1. Pd$_2$O$_2$F$_3$ (C2/c, monoclinic): r2SCAN meta-GGA rms vibrational amplitude of Pd in the a direction at 298 K 0.070 Å, rms displacement u$_{rms}$ of Pd along [010] at T = 298 K 0.071 Å, Pd c-axis RMS displacement at 298 K 0.068 Å, rms vibrational amplitude of O in the a direction at 298 K 0.085 Å, rms displacement u$_{rms}$ of O along [010] at T = 298 K 0.088 Å, O c-axis RMS displacement at 298 K 0.085 Å